First-principles data

Q: What does LC-ωPBE-D3(BJ)/SMD//B3LYP-D4 give for aqueous-phase scission of the indium–oxygen bond in In(OH)₂(H₂O)-OIn(OH)₂(H₂O) (a molecular model for In₂O₃) by H₃PO₄ (microsolvated by 3 additional H2O, etchant at 1 M, associative route (new group binds the metal first), not the lowest identified) (remark: this method missed its lab check; the metal has fewer neighbors than in many solids, so may react far more easily than its film; the metal may hold too few waters; ωB97M-V's barriers on metals are below measured ones; forms with a further bridge, which can be much lower, were left out)?
A: The ΔG‡ at 25 °C (maximum rise in G from the reactants or any prior minimum) is 54.7 kJ mol⁻¹.

Task: estimate the r2SCAN-D4/SMD//B3LYP-D4 result for the aqueous cleavage of the Ga-P bond of Ga(OH)2(H2O)-PH2 (a cluster model of GaP) by HF (3 further explicit waters, etchant at 1 mol/L, an alternative to the lowest path found, a path on which the metal first binds the new group) (remark: this method missed its lab check; the metal has fewer neighbors than in many solids, so may react far more easily than its film; the metal may hold too few waters; ωB97M-V's barriers on metals are below measured ones).
Answer: ΔG‡ at 25 °C (maximum rise in G from the reactants or any prior minimum) 59.3 kJ mol⁻¹

Task: estimate the r2SCAN-D4/SMD//B3LYP-D4 result for Ta–O bond cleavage in TaO(OH)₂-OTaO(OH)₂ (a cluster model of Ta₂O₅) by HF₂⁻ in aqueous solution (microsolvated by 2 additional H2O, etchant at 1 M, associative route (new group binds the metal first), not the lowest identified) (remark: this method missed its lab check; the vibrations don't confirm a saddle; the metal has fewer neighbors than in many solids, so may react far more easily than its film; the metal may hold too few waters; ωB97M-V's barriers on metals are below measured ones; forms with a further bridge, which can be much lower, were left out).
Answer: ΔG‡ at 25 °C (maximum rise in G from the reactants or any prior minimum) 60.1 kJ mol⁻¹

Q: What does LC-ωPBE-D3(BJ)/SMD//B3LYP-D4 give for the aqueous-phase Si-O bond breaking of the silylated oxide or low-k film cluster model Si(OH)₃-OSi(CH₃)₃ by HF (1 M etchant, 3 more waters treated explicitly, associative channel) (remark: this method missed its lab check)?
A: The ΔG‡ at 25 °C (maximum rise in G from the reactants or any prior minimum) is 63.2 kJ mol⁻¹ and the log10 k (Eyring, per bond, k in s⁻¹, 25 °C, 1 M etchant) is 1.7.

Q: What does PBE0-D3(BJ)/SMD//B3LYP-D4 give for the aqueous cleavage of the Ge-Si bond of GeH2-Si on an edge of a ten-atom cage cut from silicon and capped with H, as on a (100) face, with Si elsewhere (a cluster model of SiGe) by OH⁻ (3 further explicit waters, etchant at 1 mol/L, direct path with no adduct) (remark: this method missed its lab check; ωB97M-V's barriers for Ge and SiGe are far above those from measured etch rates)?
A: The ΔG‡ at 25 °C (maximum rise in G from the reactants or any prior minimum) is 114.0 kJ mol⁻¹ and the log10 k (Eyring, per bond, k in s⁻¹, 25 °C, 1 M etchant) is -7.2.

Task: estimate the LC-ωPBE-D3(BJ)/SMD//B3LYP-D4 result for the aqueous oxidation of the Ge-H bond of GeH2(GeH3)-H (a cluster model of germanium) by H2O2 with HCl (3 further explicit waters, etchant at 1 mol/L, its parts already together, one-step oxidation) (remark: this method missed its lab check; B3LYP-D4 and ωB97M-V disagree, so the saddle may be misplaced; ωB97M-V's barriers for Ge and SiGe are far above those from measured etch rates).
Answer: ΔG‡ at 25 °C (maximum rise in G from the reactants or any prior minimum) 149.3 kJ mol⁻¹ and log10 of the pseudo-first-order Eyring rate constant per bond in s⁻¹ at 25 °C and 1 mol/L preassociated etchant -13.4

Q: What does ωB97M-V/C-PCM//B3LYP-D4 give for the aqueous oxidation of the Si-H bond of Si(GeH₃)₃-H (a SiGe cluster model) by peracetic acid with HF (concerted oxidation pathway, 3 extra explicit waters, 1 mol L⁻¹ pre-associated etchant) (remark: this method missed its lab check)?
A: The ΔG‡ at 25 °C (maximum rise in G from the reactants or any prior minimum) is 147.0 kJ mol⁻¹ and the log10 of the pseudo-first-order Eyring rate constant per bond in s⁻¹ at 25 °C and 1 mol/L preassociated etchant is -13.0.

Task: estimate the ωB97M-V/C-PCM//B3LYP-D4 result for the aqueous cleavage of the Ge-O bond of GeF3-OSiH3 (a cluster model of SiGe's oxide) by acid hydrolysis with H3O⁺ (3 further explicit waters, etchant at 1 mol/L, an alternative to the lowest path found, associative path) (remark: this method missed its lab check; rough, as a constrained structure stands in for a saddle; the vibrations don't confirm a saddle).
Answer: ΔG‡ at 25 °C (maximum rise in G from the reactants or any prior minimum) 61.8 kJ mol⁻¹

Q: What does ωB97M-V/SMD//B3LYP-D4 give for hydrolytic cleavage of the silicon–oxygen bond of the SiO₂ model compound Si(OSiH₃)(OH)₂-OSiH₃ by H2O in an aqueous medium (no additional explicit H2O molecules, 1 mol/L etchant, associative route) (remark: this method missed its lab check)?
A: The ΔG‡ at 25 °C (maximum rise in G from the reactants or any prior minimum) is 143.2 kJ mol⁻¹ and the log10 of the per-bond transition state theory rate in s⁻¹ at 25 °C in pure H2O is -12.3.

Task: estimate the ωB97M-V/C-PCM//B3LYP-D4 result for the Si(OH)₃-Si(GeH₃)₃/H2O etch reaction (SiGe cluster model, Si-Si bond breaking, aqueous) (adduct-free direct route in pure H₂O, 3 explicit waters in addition to the reactants) (remark: this method missed its lab check).
Answer: ΔG‡ at 25 °C (maximum rise in G from the reactants or any prior minimum) 88.2 kJ mol⁻¹ and log10 of the per-bond transition state theory rate in s⁻¹ at 25 °C in pure H2O -2.7

Task: estimate the LC-ωPBE-D3(BJ)/SMD//B3LYP-D4 result for the H2C2O4-mediated scission of the W–O bond of the WO₃ cluster model WO₂(OH)-OWO₂OH in water (microsolvated by 3 additional H2O, etchant at 1 M, associative route (new group binds the metal first), not the lowest identified) (remark: this method missed its lab check; rough, as a constrained structure stands in for a saddle; the metal has fewer neighbors than in many solids, so may react far more easily than its film; the metal may hold too few waters; ωB97M-V's barriers on metals are below measured ones; forms with a further bridge, which can be much lower, were left out).
Answer: ΔG‡ at 25 °C (maximum rise in G from the reactants or any prior minimum) 47.3 kJ mol⁻¹

Task: estimate the ωB97M-V/C-PCM//B3LYP-D4 result for Si-Si oxidation in the SiF₃-SiH₂SiH₃ silicon cluster model by H₂O₂(aq) (stepwise oxidation mechanism, 3 additional explicit waters, etchant concentration 1 mol/L) (remark: this method missed its lab check).
Answer: ΔG‡ at 25 °C (maximum rise in G from the reactants or any prior minimum) 68.8 kJ mol⁻¹ and log10 k (Eyring, per bond, k in s⁻¹, 25 °C, 1 M etchant) 0.7

Q: What does LC-ωPBE-D3(BJ)/SMD//B3LYP-D4 give for the aqueous cleavage of the Si-Ge bond of Si(GeH3)(SiH3)(OH)-GeH3 (a cluster model of SiGe) by water (3 further explicit waters, in pure water, direct path with no adduct) (remark: this method missed its lab check; ωB97M-V's barriers for Ge and SiGe are far above those from measured etch rates)?
A: The ΔG‡ at 25 °C (maximum rise in G from the reactants or any prior minimum) is 99.9 kJ mol⁻¹ and the log10 of the per-bond transition state theory rate in s⁻¹ at 25 °C in pure H2O is -4.7.

Task: estimate the PBE0-D3(BJ)/SMD//B3LYP-D4 result for the oxidation of Si(OH)₃-H at its Si-H bond by HCl-containing aqueous H₂O₂ (3 extra explicit H2O, preassociated etchant at 1 mol/L, multistep oxidation) (remark: this method missed its lab check).
Answer: ΔG‡ at 25 °C (maximum rise in G from the reactants or any prior minimum) 95.8 kJ mol⁻¹ and log10 of the pseudo-first-order Eyring rate constant per bond in s⁻¹ at 25 °C and 1 mol/L preassociated etchant -4.0

Q: What does r2SCAN-D4/SMD//B3LYP-D4 give for Hf–O bond cleavage by HF in the hafnium silicate cluster model Hf(OSiH₃)₂(OH)-OSiH₃ in aqueous solution (3 additional explicit H₂O, etchant at 1 mol L⁻¹, path starting with binding of the new group at the metal center) (remark: this method missed its lab check; the metal has fewer neighbors than in many solids, so may react far more easily than its film; the metal may hold too few waters; ωB97M-V's barriers on metals are below measured ones; forms with a further bridge, which can be much lower, were left out)?
A: The ΔG‡ at 25 °C (maximum rise in G from the reactants or any prior minimum) is 59.9 kJ mol⁻¹ and the log10 k (Eyring, per bond, k in s⁻¹, 25 °C, 1 M etchant) is 2.3.

Q: What does ωB97M-V/SMD//B3LYP-D4 give for aqueous-phase scission of the silicon–oxygen bond in SiF₃-OSiF₃ (a molecular model for SiO₂) by H₃PO₄ (1 M etchant, 3 more waters treated explicitly, associative channel) (remark: this method missed its lab check)?
A: The ΔG‡ at 25 °C (maximum rise in G from the reactants or any prior minimum) is 39.6 kJ mol⁻¹, the log10 k (Eyring, per bond, k in s⁻¹, 25 °C, 1 M etchant) is 5.8 and the log10 of the dilute-limit bimolecular TST rate constant per bond in M⁻¹ s⁻¹ at 25 °C is 7.3.

Q: What does PBE0-D3(BJ)/SMD//B3LYP-D4 give for the aqueous-phase oxidation of GeH₂(SiH₃)-SiH₃ (a model cluster for SiGe) with H₂O₂ at the Ge-Si bond (stepwise oxidation mechanism, 6 additional explicit waters, etchant concentration 1 mol/L) (remark: this method missed its lab check; a lower path may exist; ωB97M-V's barriers for Ge and SiGe are far above those from measured etch rates)?
A: The ΔG‡ at 25 °C (maximum rise in G from the reactants or any prior minimum) is 123.3 kJ mol⁻¹ and the log10 k (Eyring, per bond, k in s⁻¹, 25 °C, 1 M etchant) is -8.8.

Q: What does ωB97M-V/SMD//B3LYP-D4 give for the Si(CH₂CH₂CF₃)(OH)₂-OSiH₃ + H₃PO₄ Si-O bond-cleavage step in water, on a cluster model of a low-κ film or silane monolayer (1 M etchant, 3 more waters treated explicitly, associative channel) (remark: this method missed its lab check; a lower path may exist)?
A: The ΔG‡ at 25 °C (maximum rise in G from the reactants or any prior minimum) is 78.0 kJ mol⁻¹, the log10 k (Eyring, per bond, k in s⁻¹, 25 °C, 1 M etchant) is -0.9 and the log10 of the dilute-limit bimolecular TST rate constant per bond in M⁻¹ s⁻¹ at 25 °C is -0.9.

Task: estimate the r2SCAN-D4/SMD//B3LYP-D4 result for the aqueous cleavage of the Si-H bond of Si(OH)3-H by water (helped by H3PO4) (3 further explicit waters, etchant at 1 mol/L, associative path) (remark: this method missed its lab check).
Answer: ΔG‡ at 25 °C (maximum rise in G from the reactants or any prior minimum) 79.9 kJ mol⁻¹ and log10 k (Eyring, per bond, k in s⁻¹, 25 °C, 1 M etchant) -1.2

Task: estimate the PBE0-D3(BJ)/SMD//B3LYP-D4 result for the aqueous cleavage of the Si-Ge bond of SiF3-Ge(SiH3)3 (a cluster model of SiGe) by HF (3 further explicit waters, etchant at 1 mol/L, an alternative to the lowest path found, associative path) (remark: this method missed its lab check; ωB97M-V's barriers for Ge and SiGe are far above those from measured etch rates).
Answer: ΔG‡ at 25 °C (maximum rise in G from the reactants or any prior minimum) 81.2 kJ mol⁻¹

Q: What does ωB97M-V/SMD//B3LYP-D4 give for aqueous-phase scission of the aluminum–nitrogen bond in Al(OH)₂(H₂O)-NH₂ (a molecular model for AlN) by HF (3 additional explicit H₂O, etchant at 1 mol L⁻¹, path starting with binding of the new group at the metal center) (remark: this method missed its lab check; the metal has fewer neighbors than in many solids, so may react far more easily than its film; the metal may hold too few waters; ωB97M-V's barriers on metals are below measured ones)?
A: The ΔG‡ at 25 °C (maximum rise in G from the reactants or any prior minimum) is 33.5 kJ mol⁻¹ and the log10 k (Eyring, per bond, k in s⁻¹, 25 °C, 1 M etchant) is 6.9.

Q: What does ωB97M-V/C-PCM//B3LYP-D4 give for the cleavage of the Si–O bond in the Ti silicate model cluster SiF₃-OTi(OH)₃ by aqueous HF in the presence of H₃O⁺ (with 3 extra water molecules treated explicitly, 1 mol L⁻¹ preassembled etchant, via an associative pathway) (remark: this method missed its lab check; the metal has fewer neighbors than in many solids, so may react far more easily than its film; the metal may hold too few waters; forms with a further bridge, which can be much lower, were left out)?
A: The Δ‡G at 25 °C (greatest increase from the reactants or any preceding local minimum, counting those off the path) is 37.7 kJ mol⁻¹ and the log10 of the pseudo-first-order Eyring rate constant per bond in s⁻¹ at 25 °C and 1 mol/L preassociated etchant is 6.2.

Task: estimate the ωB97M-V/SMD//B3LYP-D4 result for aqueous-phase scission of the silicon–oxygen bond in Si(OH)₂F-OSi(OH)₃ (a molecular model for SiO₂) by H₃PO₄ (no additional explicit H2O molecules, 1 mol/L etchant, associative route) (remark: this method missed its lab check).
Answer: ΔG‡ at 25 °C (maximum rise in G from the reactants or any prior minimum) 61.0 kJ mol⁻¹, log10 k (Eyring, per bond, k in s⁻¹, 25 °C, 1 M etchant) 2.1 and log10 of the dilute-limit bimolecular TST rate constant per bond in M⁻¹ s⁻¹ at 25 °C 2.1

Q: What does r2SCAN-D4/SMD//B3LYP-D4 give for the aqueous Ge–H oxidation reaction between CH3C(O)OOH and the Ge(GeH₃)F₂-H cluster model of Ge (stepwise oxidation mechanism, 3 additional explicit waters, etchant concentration 1 mol/L) (remark: this method missed its lab check; ωB97M-V's barriers for Ge and SiGe are far above those from measured etch rates)?
A: The ΔG‡ at 25 °C (maximum rise in G from the reactants or any prior minimum) is 68.6 kJ mol⁻¹ and the log10 k (Eyring, per bond, k in s⁻¹, 25 °C, 1 M etchant) is 0.8.

Q: What does LC-ωPBE-D3(BJ)/SMD//B3LYP-D4 give for aqueous HF₂⁻ attack on the Si-H bond of Si(SiH₃)(OH)₂-H, a cluster model of silicon, in the presence of NH₄⁺ (with 3 extra water molecules treated explicitly, 1 mol L⁻¹ preassembled etchant, via an associative pathway) (remark: this method missed its lab check)?
A: The ΔG‡ at 25 °C (maximum rise in G from the reactants or any prior minimum) is 70.0 kJ mol⁻¹ and the log10 of the pseudo-first-order Eyring rate constant per bond in s⁻¹ at 25 °C and 1 mol/L preassociated etchant is 0.5.

Task: estimate the ωB97M-V/SMD//B3LYP-D4 result for the aqueous oxidation of the Si-Si bond of SiF-Si across the dimer of a nine-atom cage cut from Si(100) and capped with H (a cluster model of silicon) by HO2⁻ (stepwise oxidation mechanism, 3 additional explicit waters, etchant concentration 1 mol/L) (remark: this method missed its lab check; rough, as its top isn't a saddle).
Answer: ΔG‡ at 25 °C (maximum rise in G from the reactants or any prior minimum) 26.1 kJ mol⁻¹, log10 k (Eyring, per bond, k in s⁻¹, 25 °C, 1 M etchant) 8.2 and log10 of the dilute-limit bimolecular TST rate constant per bond in M⁻¹ s⁻¹ at 25 °C 8.2

Task: estimate the ωB97M-V/C-PCM//B3LYP-D4 result for Sn–O bond cleavage in Sn(OH)₂F-OSn(OH)₃ (a cluster model of SnO₂) by H₂O₂ in aqueous solution with the reagent's O–O bond left intact (3 additional explicit H₂O, etchant at 1 mol L⁻¹, path starting with binding of the new group at the metal center) (remark: this method missed its lab check; the metal has fewer neighbors than in many solids, so may react far more easily than its film; the metal may hold too few waters; ωB97M-V's barriers on metals are below measured ones; forms with a further bridge, which can be much lower, were left out).
Answer: ΔG‡ at 25 °C (maximum rise in G from the reactants or any prior minimum) 58.6 kJ mol⁻¹ and log10 k (Eyring, per bond, k in s⁻¹, 25 °C, 1 M etchant) 2.5

Q: What does r2SCAN-D4/SMD//B3LYP-D4 give for the Ge-Ge bond scission of the Ge model cluster GeH(GeH₃)(OH)-GeH₃ by H₃O⁺-mediated acid hydrolysis in water (direct mechanism with no adduct intermediate, 3 additional explicit waters, etchant concentration 1 mol/L) (remark: this method missed its lab check; probably too high, as the hydronium must stay beside the bond; ωB97M-V's barriers for Ge and SiGe are far above those from measured etch rates)?
A: The ΔG‡ at 25 °C (maximum rise in G from the reactants or any prior minimum) is 165.5 kJ mol⁻¹ and the log10 k (Eyring, per bond, k in s⁻¹, 25 °C, 1 M etchant) is -16.2.

Q: What does ωB97M-V/SMD//B3LYP-D4 give for the aqueous-phase oxidation of Zn(OH)(H₂O)₂-SeH (a model cluster for ZnSe) with Br₂ at the Zn-Se bond (with 3 more explicit water molecules and 1 mol dm⁻³ etchant, oxidation in more than one step, not the most favourable route found) (remark: this method missed its lab check; rough, as a constrained structure stands in for a saddle; the vibrations don't confirm a saddle; the metal has fewer neighbors than in many solids, so may react far more easily than its film; the metal may hold too few waters; ωB97M-V's barriers on metals are below measured ones)?
A: The ΔG‡ at 25 °C (maximum rise in G from the reactants or any prior minimum) is 12.3 kJ mol⁻¹.

Q: What does r2SCAN-D4/SMD//B3LYP-D4 give for the reaction Si(SiH₃)₃-SiH₃ + OH⁻ (Si-Si cleavage, aqueous, Si cluster model) (1 M etchant, 3 more waters treated explicitly, associative channel) (remark: this method missed its lab check)?
A: The ΔG‡ at 25 °C (maximum rise in G from the reactants or any prior minimum) is 54.1 kJ mol⁻¹ and the log10 k (Eyring, per bond, k in s⁻¹, 25 °C, 1 M etchant) is 3.3.

Q: What does LC-ωPBE-D3(BJ)/SMD//B3LYP-D4 give for the aqueous cleavage of the Zr-N bond of Zr(OH)3-NHZr(OH)3 (a cluster model of the oxidised surface of a nitride of Zr) by HF (3 further explicit waters, etchant at 1 mol/L, a path on which the metal first binds the new group) (remark: this method missed its lab check; the metal has fewer neighbors than in many solids, so may react far more easily than its film; the metal may hold too few waters; ωB97M-V's barriers on metals are below measured ones; forms with a further bridge, which can be much lower, were left out)?
A: The ΔG‡ at 25 °C (maximum rise in G from the reactants or any prior minimum) is 57.5 kJ mol⁻¹ and the log10 k (Eyring, per bond, k in s⁻¹, 25 °C, 1 M etchant) is 2.7.

Task: estimate the PBE0-D3(BJ)/SMD//B3LYP-D4 result for the aqueous cleavage of the Si-As bond of SiF3-AsH2 (a cluster model of arsenic-doped silicon) by HF (1 M etchant, 3 more waters treated explicitly, associative channel) (remark: this method missed its lab check).
Answer: ΔG‡ at 25 °C (maximum rise in G from the reactants or any prior minimum) 49.9 kJ mol⁻¹ and log10 k (Eyring, per bond, k in s⁻¹, 25 °C, 1 M etchant) 4.1